First-principles data

Task: estimate the optB88-vdW//rev-vdW-DF2 result for the surface reaction Mo((CH₃)₃CN)2(N(CH₃)₂)2* -> Mo((CH₃)₃CN)2(CH₃NCH₂)(N(CH₃)₂)* + H* on NH/Mo(321) at 9.0 NH per nm² (1.67 nm² surface supercell) (remark: the same calculation in rev-vdW-DF2 missed its lab check on clean surfaces' barriers; the layer rearranges into a higher form than its reference, and a lower one may exist; the search may have missed a lower arrangement of the layer; any barrier to entering the layer is left out).
Answer: energy of the transition state relative to the gas-phase reactant -1.61 eV

Task: estimate the rev-vdW-DF2 result for the bond-breaking step SiH(CH₃)₃* → Si(CH₃)₃* + hydrogen adatom on ruthenium (0001) with a preadsorbed CH₃ density of 5.9 nm⁻² (1.02 nm² surface supercell) (remark: this method missed its lab check on clean surfaces' barriers; any barrier to entering the layer is left out).
Answer: energy of the transition state relative to the gas-phase reactant -0.26 eV

Task: estimate the rev-vdW-DF2 result for the reaction Ni(Me-amd)2* → Ni(Me-amd)* + Me-amd* on Al/Ni-terminated NiAl(110) precovered with 21.9 Ni per nm² (1.64 nm² cell, Me-amd: N,N'-dimethylacetamidinate) (remark: this method missed its lab check on clean surfaces' barriers; DFT didn't follow the whole path).
Answer: energy of the transition state relative to the gas-phase reactant -4.10 eV

Task: estimate the r²SCAN+rVV10//rev-vdW-DF2 result for the reaction HCOOH* → CHOH* + O* on Ir(211) precovered with 1.6 hfac per nm² (1.82 nm² cell, hfac: hexafluoroacetylacetonate) (remark: the same calculation in rev-vdW-DF2 missed its lab check on clean surfaces' barriers; any barrier to entering the layer is left out).
Answer: energy of the transition state relative to the gas-phase reactant -0.70 eV

Q: What does rev-vdW-DF2 give for the dissociation of adsorbed CH₃CH₂I to adsorbed CH₂CH₂I and H on Rh(111) with 1.9 preadsorbed acetylacetonate ligands per nm² (1.57 nm² cell, acac: acetylacetonate) (remark: this method missed its lab check on clean surfaces' barriers; any barrier to entering the layer is left out)?
A: The energy of the transition state relative to the gas-phase reactant is -0.24 eV.

Q: What does r²SCAN+rVV10//rev-vdW-DF2 give for the reaction Co(tmeda)Cl2* → Co(CH3N(CH3)CH2CHN(CH3)CH3)Cl2* + H* on Co(0001) (tmeda: tetramethylethylenediamine) (remark: the same calculation in rev-vdW-DF2 missed its lab check; its magnetic state may differ from rev-vdW-DF2's; the barrier may be far too high, as the path may not begin at the reactant's lowest pose; it probably has a faster way to split; further bonds break past the saddle)?
A: The energy of the transition state relative to the gas-phase reactant is 0.03 eV.

Q: What does optB88-vdW//rev-vdW-DF2 give for the elementary step Co(CH₂CHCH₂)(CO)₃* → Co(CO)₃* + CH₂CHCH₂* over the Si termination of CoSi₂(111) in the presence of preadsorbed cobalt (6.1 atoms/nm²) (1.49 nm² surface supercell) (remark: the same calculation in rev-vdW-DF2 missed its lab check on clean surfaces' barriers; the barrier may be far too high, as the path may not begin at the reactant's lowest pose; a lower path, on which other bonds change too, may exist; only an estimate, as no saddle converged)?
A: The energy of the transition state relative to the gas-phase reactant is -1.71 eV.

Q: What does r²SCAN+rVV10//rev-vdW-DF2 give for the reaction Mo(N(CH3)2)4* → Mo(CH3NCH2)(N(CH3)2)3* + H* on Si-terminated tetragonal MoSi2(112) (remark: the same calculation in rev-vdW-DF2 missed its lab check)?
A: The energy of the transition state relative to the gas-phase reactant is -2.22 eV.